DFT results

## Ga3Al4P6As [Cm], Si_Ga (site 1 of 3), 1/9 substitution
r²SCAN+rVV10 results
substitution energy E_sub: 1.65 eV

## ScNb2B6 [P6/mmm], (10-10) surface, 18.6 Å film
r²SCAN results
WF: 4.92 eV

## YLuO3(11-20) surface [R3c], thickness t = 11.4 Å
MS-PBEl results
VBM depth below vacuum: 5.47 eV

## UPtAl [P-62m], Cd_Al, 1/9 substitution
GGA-PBEsol results
cell length a: 6.863 Å
unit-cell edge length c: 4.163 Å
doped-site bond distance d_avg, averaged over the 12 nearest neighbours: 3.016 Å
change in average atomic volume: 0.805 %

## Ti3AgAl4 [P2/m]
r²SCAN results
D(E) averaged from about 0.4 eV below to about 0.4 eV above E_F: 0.671 states/eV per atom

## Hf4CrN3 [P6_3/mmc], Ti_Hf (3-fold site), Ti doping level: 4.17%
HSE12s results
net spin magnetization integrated over the cell: 12.93 μB
largest local magnetic moment (spin contribution): 3.611 μB

## CsCl-type RhGa, neutral Vac_Rh, rhodium-rich, 32 atoms/cell
r²SCAN results
E_form: 1.18 eV

## TaRuCoGa [F-43m], neutral Ga_Ru, 32-atom cell, μ_i = μ_i(pure element)
r²SCAN+rVV10 results
remark: doubtful: it includes the strain energy of another functional's geometry
E_form: 1.89 eV

## In3PAsSb [Pmm2], neutral Sb_As (site 1 of 2), 24-site supercell
r²SCAN0 results
calculated width of the largest electronic gap close to E_F: 1.151 eV
calculated gap between the highest occupied and lowest unoccupied levels: 1.151 eV

## PdPt2NiGe2(11-20) surface [P3m1], thickness t = 4.0 Å
r²SCAN results
γ_surf: 1.45 J m⁻²

## Ca2RuAlO6 [Fm-3m]
MACE-MPA-0 (machine-learned potential) results
remark: not the ground state
formation energy from the elements: -2.42 eV per atom

## Mo5RuPtAl [Pmm2]
HSE12s results
D(E) averaged from about 0.4 eV below to about 0.4 eV above E_F: 0.452 states/eV per atom